Calculated properties

With ωB97M-V//ωB97X-D3(BJ), we obtain for the Cu + SiH₃Cl product channel of the gas-phase CuCl + SiH₃ reaction an Eckart tunnelling factor κ at 100 °C for the highest TS of 1, an Eckart tunnelling factor κ at 200 °C for the highest TS of 1, an Eckart tunnelling factor κ at 300 °C for the highest TS of 1 and an Eckart tunnelling factor κ at 400 °C for the highest TS of 1.
Calculations on gaseous HfCl(NMe2)3 (name: chlorotris(dimethylamido)hafnium) with PBE0-D3(BJ)//ωB97X-D3(BJ) (remark: not checked against measurements; the ion is at best metastable; a dipole-bound anion wouldn't show in this basis) yield an EA (adiabatic) of -0.40 eV.
With ωB97M-V//r2SCAN+rVV10, we obtain for the reaction O-H* + O-TiCl3* → (O)2TiCl2* + HCl (later ligand exchange; following O-H* + TiCl4 → O-TiCl3* + HCl; the grafted Ti is bonded to one O and two OH of the surface) on α-Al₂O₃(0001), hydroxylated, 15.3 bridging OH groups/nm² (cell cross-section 1.37 nm² parallel to the surface) (remark: r2SCAN+rVV10 missed its lab check on barriers) an energy barrier of 1.17 eV, an activation energy of the reverse reaction starting from the adsorbed products of 0.34 eV and a maximum uphill energy along the full pathway through desorption, from any state to any later one of 1.29 eV.
With HSE06, we obtain for a Si vacancy (V_Si) near the interface of a coherent Si₀.₇₅Ge₀.₂₅ film on Si(001) (d = 4.8 Å from interface 1 into Si₀.₇₅Ge₀.₂₅, NN: 4 Si) (remark: one site in one model; the defect moves or rebonds away from this site) a M_tot (spin) for charge state +1 of 1 μ_B, a minimum Si–Si distance across the vacancy (q = +1) of 2.35 Å and a Hirshfeld spin moment of the Si atom carrying the most spin, charge state +1 of 0.40 μ_B.
With RPBE//rev-vdW-DF2, we obtain for CCHCCHCO on Co(0001) (remark: the same calculation in rev-vdW-DF2 missed its lab check) a formation energy taking CH₄(g), H₂O(g) and H₂(g) as reference states of 8.49 eV.
Calculations on Ti(C₆H₆)₂(ads) → Ti(C₆H₆)(ads) + C₆H₆(ads) on TiSi(210) (Si termination, cell axes b < c < a) with optB88-vdW//rev-vdW-DF2 (remark: the same calculation in rev-vdW-DF2 missed its lab check; DFT didn't follow the whole path) yield an activation energy from the adsorbed reactant of 0.55 eV and an apparent activation barrier, referenced to the gas-phase reactant of -0.56 eV.
Calculations on bulk wurtzite ZnO (stress-free) with r2SCAN+rVV10 (remark: not checked against measurements) yield an edge a of its 4-atom cell of 3.227 Å, an edge b of its 4-atom cell of 3.227 Å and an edge c of its 4-atom cell of 5.199 Å.
Calculations on Ni_6/MgO(100) (clean surface) (before reaction with the surface) with r2SCAN+rVV10 (remark: this method missed its lab check; the flat form isn't level) yield an energy of the heaped or upright form less the flat-lying form of -1.06 eV.
With HSE06, we obtain for a Si atom (bonded to 3 O at 1.66 to 1.76 Å and 2 C at 2.02 to 2.12 Å; bonded to the added C; 1.2 Å into the amorphous SiO2 from the interface at the C face (000-1) of 4H-SiC) at interstitial C (charge 0; 0.4 Å into the amorphous SiO2 from the interface at the C face (000-1) of 4H-SiC) in a stack of SiO₂ on 4H-SiC(0001) and (000-1) (model 3) (remark: one small model of the interface; a lower structure may be missing) a ground-state intrinsic atomic orbital charge q_IAO of Si of 1.50 e.
With r2SCAN+rVV10, we obtain for one He atom in Zr₂Al₂O₇ glass (at the migration bottleneck of one glass model, inside a ring with 3 Al, 1 Zr and 4 O members, centred 1.66 Å from the nearest atom before gas insertion, tightest contact 1.97 Å from guest He to host O) (remark: a learned potential made the glass) a jump distance of 4.3 Å, a maximum net displacement of a glass atom in the jump over the barrier of 0.2 Å, a saddle-point energy of that single hop relative to its higher-energy endpoint (lower-precision settings) of 0.82 eV and a barrier height of that single hop above the lower of its two minima, at coarser numerical settings of 0.95 eV.
With rev-vdW-DF2, we obtain for the sublimation 1/2 Hf2(dmap)2(OiPr)6(s) → HfC14H33NO4(g) (molecular crystal, space group P-1, 2 formula units per primitive cell, hypothetical packing copied from the Zr analogue, an ordered model of a disordered crystal) (remark: this method missed its lab check on differences between like compounds; this functional's sublimation energies depend on the pseudopotentials) a magnitude of the static lattice energy (vibrations neglected) of 167.7 kJ/mol and a Δ_subH at 298 K (approximated by static Δ_subE − 2RT) of 162.7 kJ/mol.
With r2SCAN+rVV10//rev-vdW-DF2, we obtain for SiF(CH₃)₃ on Pt(111) (remark: the same calculation in rev-vdW-DF2 missed its lab check) an adsorption energy ΔE_ads (exothermic negative) of -0.61 eV and a formation energy (gas-phase reference states: CH₄, SiH₄, HF, H₂) of -1.35 eV.
With LDA, we obtain for monoclinic (P21/c) Hf0.5Zr0.5O2 with Ca on 3.12% of the cation sites, compensating vacancies on 1.56% of the O sites and uncompensated vacancies on 3.12% of the O sites (stress-free, one quasi-random Zr16Hf15CaO61 cell) (remark: not checked against measurements) a theoretical Eg (counting any defect levels) of 0.34 eV.
With RPBE//rev-vdW-DF2, we obtain for the reaction 5/2 [Al(N(CH3)2)3]2(g) + [NiCl2]2(g) → Ni2Al3(s) + 2 Al(N(CH3)2)Cl2(g) + 13/2 HN(CH3)2(g) + 13/2 CH3NCH2(g) (remark: this method missed its lab check, putting depositions too far uphill) a ΔE_elec of reaction of 1.47 eV, a reaction free energy at 200 °C with each gas at 1 bar of -8.43 eV, a reaction free energy at 300 °C with each gas at 1 bar of -10.33 eV and a reaction free energy at 400 °C with each gas at 1 bar of -12.21 eV.
With r2SCAN+rVV10, we obtain for N₂O on a (2×2)-O overlayer at fcc hollows on Ir(111), θ_O = 1/4 ML (non-dissociative adsorption, θ = 0.98 nm⁻²) (remark: at best metastable, as a reacted form is lower in r2SCAN+rVV10) a surface distortion energy of 0.09 eV, an adsorbate distortion energy of 0.00 eV, an adsorbate-surface interaction energy relative to the deformed fragments of -0.78 eV, a dispersion component of the adsorption energy from the nonlocal correlation functional of -0.22 eV, a zero-point energy change upon adsorption (ΔZPE) of 0.03 eV and a highest harmonic wavenumber of the adsorbate of 2417 cm⁻¹.
With HSE06 ΔSCF on r2SCAN+rVV10 geometries, we obtain for a surface Si atom (bonded to 4 O, and to O of the adsorbate; 1.5 Å below the adsorbate-free surface's top heavy atom) beside intact adsorbed EtCOOH on dehydrated amorphous SiO₂ with strained, exposed Si sites and 1.4 free OH/nm² (θ = 0.69 nm⁻²) (remark: its lab check passed, but had no case like this; one small patch, and a learned potential made the glass; the surface is metastable, as it has a lower form; at best metastable, as a reacted form is lower) a Si 2p3/2 core-electron binding energy (CEBE) from the adsorbate-free substrate's vacuum level on a scale anchored to one measured line of 109.69 eV and a ΔEB(Si 2p3/2) relative to the substrate line of 0.84 eV.
With HSE06 on r2SCAN+rVV10 geometries, we obtain for non-polar orthorhombic (Pbcn) HfO2 with Ce on 12.5% of the cation sites, with the dopants filling adjacent cation planes in turn, normal to the polar phase's c axis (unstrained Hf₂₈Ce₄O₆₄ supercell) (remark: not checked against measurements) a theoretical Eg (counting any defect levels) of 4.08 eV.
With r2SCAN+rVV10, we obtain for atomic H adsorbed on hydroxylated monoclinic HfO2(-111), with 2.3 terminal OH and 2.3 bridging OH per nm² (θ = 0.76 nm⁻²) (remark: a bond of the surface opens) a Bader net charge on the adsorbed molecule or its fragments of 0.59 e, an adsorption-induced change in vacuum level, ΔE_vac of -0.12 eV and an absolute Hirshfeld spin moment of the adsorbate of 0.03 μ_B.
With r2SCAN+rVV10, we obtain for wurtzite GaN with Dy on 33.3% of the cation sites (stress-free, one quasi-random Ga32Dy16N48 cell, single domain) an e33 (clamped-ion) of -0.84 C m⁻², an e33^int of 2.55 C m⁻² and a clamped-ion elastic constant C33 of 340 GPa.
With DLPNO-CCSD(T)/CBS//B3LYP-D4 plus ωB97M-V/SMD solvation, we obtain for the aqueous cleavage of the Si-N bond of Si(NH2)F2-NH2 (a cluster model of silicon nitride) by HF with H3O⁺ (3 further explicit waters, etchant at 1 mol/L, its parts already together, associative path) (remark: this method missed its lab check) a free energy of the pre-reaction complex with respect to the isolated reactants at 25 °C of 14.1 kJ/mol, a Gibbs free energy of the first intermediate (adduct) relative to the separated reactants at 25 °C of -58.7 kJ/mol, a Gibbs free energy change from the separated reactants to the second intermediate, an adduct, at 25 °C of -63.3 kJ/mol, a ΔG(INT3, adduct) vs. separated reactants at 25 °C of -99.2 kJ/mol, a ΔG(TS3, Si–O formation) vs. separated reactants at 25 °C of -92.1 kJ/mol and a ΔG(INT4) vs. separated reactants (adduct, 25 °C) of -147.6 kJ/mol.
Calculations on C in place of one Rh atom 2.2 Å below the Rh(111) surface (C relaxes off the site) with rev-vdW-DF2 yield a Δz of C from the topmost clean-surface atoms (positive outward) of -0.99 Å, a shift of C from its lattice site of 1.93 Å, a distance from the carbon atom to its nearest rhodium neighbor of 1.95 Å, a Bader charge of the carbon atom of -0.41 e and a max. host atom displacement of 0.14 Å.
Calculations on the gas-phase reaction ZnF2 + NH3 → ZnF(NH2) + HF with ωB97M-V//PBE0-D3(BJ) in PySCF (remark: not checked against measurements) yield a reaction enthalpy at 298 K of 39.5 kJ/mol.
Calculations on initially bare Cu(111), after adsorbing 6.1 O per nm² (0.66 nm² cell) with RPBE//r2SCAN+rVV10 (remark: r2SCAN+rVV10 missed its lab check on level shifts) yield a WF of 6.08 eV and a work function change upon surface modification of 1.41 eV.
Calculations on an AlN(101̄0) slab with 1.1 HCl per nm² adsorbed on its originally bare surface (simulation cell with a 0.93 nm² cross-section parallel to the surface) with r2SCAN+rVV10 yield a q_H from Bader charge analysis, averaged over added H with 1 N in the first coordination shell of 0.37 e and a mean H-N bond length for added hydrogen bonded to 1 N of 1.022 Å.
Calculations on Cl substituting for Si at the coherent interface of C54 TiSi2(001) with O-terminated α-quartz SiO2(0001) (one solute atom per 0.59 nm², matched at 1:1 surface cells, rotated by 0.1°, SiO2 strained by -2.9% and -3.4%, with a the shortest axis and c the longest) with RPBE (remark: the same calculation in r2SCAN missed its lab check; an idealized interface, with no sites tried inside the SiO2; the fracture surfaces are metastable; the host has moments that may be an artifact; the conductor would break within itself first; the bare oxygen-rich face may have a lower form) yield a Rice-Wang embrittlement energy per solute atom, signed negative for embrittlers and positive for cohesion enhancers, solute ending up on the TiSi₂ fracture surface of -1.88 eV.
Calculations on the gas-phase dissociation TaEtCl⁻ → TaEt⁻ + Cl with ωB97M-V//ωB97X-D3(BJ) (remark: not checked against measurements; a ground state's spin is unsure) yield a dissociation energy at 0 K of 5.49 eV.
With RPBE-D3//r2SCAN+rVV10, we obtain for BuSH adsorbed on a free monolayer of MoS2 (non-dissociative adsorption, θ = 0.72 nm⁻²) (remark: not checked against measurements) an adsorbate binding energy Eb (more negative = stronger binding) of -0.54 eV.
Calculations on Be_Ge in diamond-cubic germanium (charge state -2, free-carrier scattering neglected, defect concentration 1 × 10²⁰ cm⁻³) with r2SCAN + T-matrix and Boltzmann transport (remark: this method missed its lab check on dopants that give free carriers) yield an average phonon-defect scattering rate at 0.5 THz of 0.018 ns⁻¹, an average phonon-defect scattering rate at 1 THz of 0.30 ns⁻¹, an average phonon-defect scattering rate at 1.5 THz of 1.8 ns⁻¹, an average phonon-defect scattering rate at 2 THz of 8.5 ns⁻¹, an average phonon-defect scattering rate at 3 THz of 40 ns⁻¹ and an average phonon-defect scattering rate at 4 THz of 48 ns⁻¹.
With r2SCAN+rVV10//rev-vdW-DF2, we obtain for Al(C2H5)2Cp adsorbed on Al/Co-terminated CoAl(110) (remark: the same calculation in rev-vdW-DF2 missed its lab check on binding energies; the slab's lower magnetic state isn't used) a ΔG_ads (harmonic approximation, 200 °C, 10 Pa) of -2.00 eV, a ΔG_ads (harmonic approximation, 300 °C, 10 Pa) of -1.65 eV and a ΔG_ads (harmonic approximation, 400 °C, 10 Pa) of -1.32 eV.
With r2SCAN + Kubo-Greenwood on PBEsol geometries, we obtain for randomly placed Zr vacancies in Al3Zr (I4/mmm) (D023 structure, 2.9 per 100 lattice sites, or 12% of the Zr sites, atoms at rest, averaged over directions) (remark: not checked against measurements) a residual resistivity ρ0 of 101 micro-ohm cm and a specific residual resistivity of the defects ρ0/c of 35 μΩ cm per % of sites.
With r2SCAN+rVV10//rev-vdW-DF2, we obtain for the reaction Ru(Me-amd)2(CO)* → Ru(Me-amd)(CO)* + Me-amd* on Ru(0001) (Me-amd: N,N'-dimethylacetamidinate) (remark: the same calculation in rev-vdW-DF2 missed its lab check) an activation energy from the adsorbed reactant of 0.53 eV.
With rev-vdW-DF2, we obtain for the reaction H2O* + Cl* → HCl* + OH* on Si-terminated PtSi(011) (axes b < a < c) an O–H distance in the transition state, breaking bond of 1.56 Å, a H-Cl bond length in the transition state (forming bond) of 1.38 Å, a TS imaginary mode frequency with a frozen slab (absolute value) of 47 cm⁻¹, a q_Bader(ads) at the TS of -0.74 e and a zero-point energy correction to the forward activation energy of -0.11 eV.